{"compound": "Hf₃O₈Sr₂ (100) surface", "space_group": "C2/m, #12", "method": "r²SCAN", "surface energy σ [J/m2]": 0.83}
{"compound": "Cl₆CsGeRb (110) surface", "space_group": "F4̄3m, #216", "method": "r²SCAN+rVV10", "surface energy σ [J/m2]": 0.22}